Computed values

Formula; Symmetry; Case; Method; Ionization energy [eV]
PtSSe; P21/m; sheet, 2 layers; vdW-DF-cx; 5.3